Computed values

ωB97M-V//r2SCAN+rVV10 predicts that the reaction O-Mn(C5H5)* + N2H4 → O-Mn(NHNH2)* + CpH (co-reactant's ligand exchange; following O-H* + MnCp2 → O-Mn(C5H5)* + CpH; the grafted Mn is bonded to one O and one OH of the surface) on OH-terminated α-cristobalite SiO2(101), 4.9 single SiOH/nm² (1.63 nm² cell) (remark: not checked against measurements; the reference surface isn't in its lowest form) has an adsorption energy before reaction (negative if bound) of -1.07 eV and an E_rxn at the most stable site found (separated products vs. separated reactants) of 1.07 eV.